DFT results

* Tl2O in R-3m, neutral Tl vacancy (site 2 of 2), 24-atom cell, O-rich: rVV10 formation energy 0.6 eV
* In₃AlSb₄ in #5, neutral V_Sb (next to 1 Al and 3 In), 48-atom cell, from the pure elements: DFT-r2SCAN (remark: doubtful) formation energy 2.7 eV
* NbW₂S₃Se₃ in #156, neutral V_W (site 2 of 2), 36-atom cell, from the pure elements: PET-OMat-S (machine-learned potential) (remark: doubtful: it includes the strain energy of another functional's geometry) formation energy 4.7 eV
* Sc3TiN4 in Cmmm, neutral N interstitial, 32-atom cell, from the pure elements: DFT-r2SCAN formation energy 3.4 eV
* La₄Pt₃Au in #25, neutral Auᵢ, 32-atom cell, from the pure elements: DFT-r2SCAN formation energy 0.9 eV
* NbPd5Al in P4/mmm, neutral Pd-on-Al antisite, 28-atom cell, from the pure elements: SG4 (remark: doubtful: it includes the strain energy of another functional's geometry) formation energy 2.3 eV
* ScRhIn₅ in #123, neutral In_Sc, 28-atom cell, from the pure elements: DFT-r2SCAN formation energy 2.7 eV
* cubic Laves phase YbIr₂, neutral Nᵢ, 24-atom cell, Ir-rich: DFT-HSE06 (remark: doubtful: it includes the strain energy of another functional's geometry) formation energy 0.7 eV
* In₈P₃As₅ in #160, neutral V_In (site 5 of 8), 48-atom cell, from the pure elements: AM05 (remark: doubtful: it includes the strain energy of another functional's geometry) formation energy 3.6 eV
* La2Pd4Ge3Si in P-4m2, neutral Ge vacancy (5-fold site), 30-atom cell, from the pure elements: DFT-r2SCAN formation energy 2.4 eV
* La2Zn4Al3Si in P-4m2, neutral Si-on-Zn antisite (site 2 of 3), 40-atom cell, from the pure elements: DFT-r2SCAN formation energy 0.1 eV
* RhPt3Pd3 in R-3, neutral Pd vacancy, 28-atom cell, from the pure elements: DFT-r2SCAN formation energy 1.1 eV
* MgCr₆P₄ in #187, neutral V_P (6-fold site), 33-atom cell, from the pure elements: DFT-PBEsol (remark: doubtful) formation energy 3.9 eV
* Ti4CSb2P in P-3m1, neutral C vacancy, 32-atom cell, from the pure elements: DFT-PBEsol formation energy 2.6 eV
* Cu₂HgSnS₂Se₂ in #5, neutral V_Hg, 32-atom cell, from the pure elements: DFT-PBEsol formation energy 1.1 eV
* Ti2Mo2SSe7 in P3m1, neutral Ti vacancy (site 2 of 2), 36-atom cell, from the pure elements: rev-vdW-DF2 (remark: doubtful: the cells may differ in a second way, such as a distortion that only some of them made, so their differences needn't come from the stated change) formation energy 4.3 eV
* SrMg5Bi4 in P-3m1, neutral Mg-on-Sr antisite, 40-atom cell, from the pure elements: DFT-HSE06 (remark: doubtful: it includes the strain energy of another functional's geometry) formation energy 2.3 eV
* Sc₂TeSe in #187, neutral Heᵢ, 36-atom cell, from the pure elements: PET-OMAD-S (machine-learned potential) formation energy 1.8 eV
* NbZn₂Ga in #123, neutral V_Ga, 32-atom cell, from the pure elements: r2SCAN+SOC (remark: doubtful) formation energy 2.1 eV
* SrW₄O₁₂ in #229, neutral Oᵢ, 34-atom cell, from the pure elements: DFT (LDA) (remark: doubtful: it includes the strain energy of another functional's geometry) formation energy 3.9 eV
* TlSe-type KInS₂, neutral Hᵢ, 32-atom cell, from the pure elements: DFT-PBEsol formation energy 1.9 eV
* NaRhSe2 in R-3m, neutral Se-on-Rh antisite, 28-atom cell, from the pure elements: DFT (LDA) (remark: doubtful: it includes the strain energy of another functional's geometry) formation energy 1.7 eV
* InAl₃As₃Sb in #156, neutral Sb_As (next to 4 Al), 32-atom cell, from the pure elements: DFT-r2SCAN formation energy 0.7 eV
* Hg₂Zn₃Se₄Te in #160, neutral V_Zn (next to 4 Se), 40-atom cell, from the pure elements: DFT-r2SCAN formation energy 3.1 eV